Simulation summary

r2SCAN+rVV10 run on pyrrole adsorbed on bare Si(100), with buckled dimers (p(2×2)), associative (non-dissociative) adsorption at 0.85 nm⁻² finished: shift in the local vacuum level above the surface upon adsorption = -0.61 eV